Formula  Symmetry  System  Theory  Remark  Result
AgBa4Ge(001)  C2/c  9.2 Å thick  DFT (PBEsol)  -  electron work function 2.37 eV
BiNa2SbO4  C2  N_O center (3-fold site), 1/16 substitution  DFT (PBEsol)  -  net magnetic moment of the simulation cell (spin only) 1 μ_B; maximum local spin moment 0.260 μ_B
Lu2SbPO8  P-42m  -  DFT (r2SCAN)  -  V/N 11.3 Å3/atom
MoTa3C2  P3m1  B_C center (next to 3 Mo and 3 Ta), 1/8 substitution  DFT (PBEsol)  -  density of states N(E) averaged over approximately E_F ± 0.4 eV 0.330 states/eV per atom
CdCsAs(100)  P4/nmm  6.9 Å thick  hybrid DFT (HSE06)  -  computed smallest valence-to-conduction band gap at the same k-point 0.882 eV
Al2GaAs3  Cmc21  neutral V_As center (next to 3 Al and 1 Ga), 72-atom cell, μ_i = μ_i(pure element)  hybrid DFT (HSE06)  doubtful: it includes the strain energy of another functional's geometry  E_form 4.29 eV
PdTa2Se6  C2/m  neutral Ta_Pd center, supercell of 45 atoms  hybrid DFT (HSE06)  -  density of states N(E) averaged over approximately E_F ± 0.4 eV 0.160 states/eV per atom
AuAgIn  P4/nmm  (100) surface, 8.9 Å film  hybrid DFT (HSE06)  -  computed VBM–CBM gap 0.00 eV
SnPb4S5(100)  I4/m  4.6 Å thick  DFT (r2SCAN)  -  ionization potential (IP) 4.49 eV
NbHf2Te6  C2/m  -  OFR2  -  density of states N(E) averaged over approximately E_F ± 0.2 eV 0.502 states/eV per atom
Zr3Mg  R-3m  -  DFT (PBEsol)  -  density of states N(E) averaged over approximately E_F ± 0.2 eV 1.148 states/eV per atom; ⟨v_F⟩ 3.662 10⁵ m/s; VRH shear modulus G 29.36 GPa; aggregate Young's modulus Y (VRH) 78.21 GPa; elastic constant C11 129.8 GPa; elastic constant C12 56.78 GPa
Sn3AuPt4La2  P-4m2  -  HISS  -  density of states N(E) averaged over approximately E_F ± 0.4 eV 0.478 states/eV per atom
Cu3GaAl2Se6  C2  -  hybrid DFT (HSE06)  -  computed widest band gap in the vicinity of the Fermi level 1.934 eV; computed E_LUMO − E_HOMO 1.934 eV
Ag3Zn3Al2  C2/m  -  DFT (r2SCAN)  -  unit-cell edge length a 12.16 Å; unit-cell parameter b 4.554 Å; lattice parameter c 5.021 Å; density ρ 7.458 g/cm³; ⟨d_NN⟩ 2.651 Å; interaxial angle β in the conventional cell 113.3 deg
CuRhTi  I4mm  -  r2SCAN+SOC  -  computed VBM–CBM gap 0.00 eV
ZnCoLa(10-10)  P-62m  18.2 Å thick  hybrid DFT (HSE06)  -  computed VBM–CBM gap 0.00 eV